Co20Ni3B6 in Fm-3m by r²SCAN → shear elastic modulus 87 GPa, Young's modulus E 232 GPa
rhombohedral lanthanum aluminate in R-3c by an optimally tuned hybrid (PBE-based) → tuned short-range exact-exchange admixture 28.1 %, spatial spread of the Wannier orbital on which the hybrid functional is tuned 1.42 Å²
Ir2MnGa in P4/mmm by PBEsol → calculated density 15.81 g/cm³, signed distance to the hull of all other phases (positive above) 46 meV atom⁻¹, DOS at the Fermi level 0.65 per eV per atom
Cr2Te2S in Pbcn by r2SCAN+rVV10 → maximum local magnetic moment 2.94 μB, μ_0M 0.65 T, magnitude of the spin polarisation of the Fermi-level density of states 100 %, min(E_non-FM) − E_FM 25 meV per magnetic atom
MgScZrN3 in Cmcm by r²SCAN → calculated band gap 0.65 eV
Sc3MgFeCo in R3m, spin-restricted by r²SCAN → calculated band gap 0.00 eV
Sc3AlCrN5 in P2/c by r²SCAN → calculated density 4.64 g/cm³, signed distance to the hull of all other phases (positive above) 76 meV atom⁻¹, atomisation energy per atom 6.05 eV/atom
Bi2Se3 in C2/m by r2SCAN+rVV10 → magnetic moment 0.00 μ_B/atom
Ni6Pd8In in Fmmm by r²SCAN (remark: the magnetic order is undecided) → maximum local magnetic moment 0.88 μB, μ_0M 0.34 T, magnitude of the spin polarisation of the Fermi-level density of states 43 %, min(E_non-FM) − E_FM 3 meV per magnetic atom
Ca2FeNbO6 in P1 by r²SCAN → cell volume per atom 11.7 Å³ per atom
Ba2SbI in R-3m by r²SCAN → cell volume per atom 46.5 Å³ per atom
SrSn2Sb2As4 in P3m1 by r²SCAN → cell volume per atom 27.1 Å³ per atom